Computed values

Formula  Symmetry  Theory  Result
cubic Rb₃Ga₆Ge₇As₄ (311)  F4̄3m  r²SCAN+rVV10  specific surface energy 0.62 J m-2
Mg9PdSi10P20  P1  G0W0 with spin-orbit coupling  calculated bandgap energy 1.25 eV